First-principles data

r2SCAN+rVV10 predicts that the reaction Si-N + HBr → Si-Br + H-N of one molecule with one Si-N bond in Si2N2O (amorphous) (at one 1.75 Å bond picked as typical, with the attacked Si bonded to 2 O and 2 N, and the leaving N to 3 Si at angles of 131° and 132° to the bond, with the molecule beside it, before it reacts) (remark: a learned potential made the glass) has a net atomic charge on the attacked Si (Bader) of 3.18 e, a net Bader charge on the departing N of -2.27 e, a net Bader charge on the reacting molecule's Br of -0.16 e and a Bader charge of the transferred hydrogen of 0.14 e. r2SCAN+rVV10 gives the reaction Si-Si + NH3 → Si-NH2 + H-Si of one molecule with one Si-Si bond in hydrogenated amorphous silicon, with 10% H (modelled as H12Si108) (at one 2.36 Å bond picked as typical, with the attacked Si bonded to 4 Si, and the leaving Si to 4 Si at angles of 88°, 102° and 111° to the bond, at the transition state) (remark: a learned potential made the glass; other bonds change too; a higher saddle may lie on the way) a net atomic charge on the attacked Si (Bader) of 0.08 e, a net Bader charge on the departing Si of 0.08 e, a net Bader charge on the reacting molecule's N of -1.47 e and a Bader charge of the transferred hydrogen of -0.33 e. r2SCAN+rVV10 gives the reaction Si-O + HF → Si-F + H-O of one molecule with one Si-O bond in SiO2 glass of ordinary density modelled by the bond-switching method (at one 1.64 Å bond picked for a low product, with the attacked Si bonded to 4 O, and the leaving O to 2 Si at an angle of 143° to the bond, in the product) (remark: the glass is a bond-switching model) a net atomic charge on the attacked Si (Bader) of 3.26 e, a net Bader charge on the departing O of -1.49 e, a net Bader charge on the reacting molecule's F of -0.85 e and a Bader charge of the transferred hydrogen of 0.69 e. r2SCAN+rVV10 predicts that the reaction Si-H + H2O → Si-OH + H2 of one molecule with one Si-H bond in hydrogenated amorphous silicon carbonitride (a-SiCN:H, 21 at.% H, Si46N32C26H28 cell) (at one 1.46 Å bond picked as typical, with the attacked Si bonded to 1 H and 3 N, and the leaving H to 1 Si, in the product) (remark: the glass is a bond-switching model) has a net atomic charge on the attacked Si (Bader) of 3.12 e and a net Bader charge on the reacting molecule's O of -1.49 e.